Calculated properties

crystal	case	functional	remark	Ni 2p3/2 BE (vs. E_F, one-point calibration to experiment) [eV]
clean NiSi(010) (Pnma setting, b the shortest axis)	surface Ni atom (bonded to 4 Si, and to I and Ti of the adsorbate; 0.2 Å above the adsorbate-free surface's top heavy atom) beside intact adsorbed TiI4, surface coverage 0.89 nm⁻²	RPBE ΔSCF on r2SCAN+rVV10 geometries	its lab check passed, but had no case like this; the thin slab distorts; the surface is metastable, as it has a lower form; partly dissociated, with a bond stretched by over 18%; its calibration, in a metal, may not carry over; at best metastable, as a reacted form is lower	853.07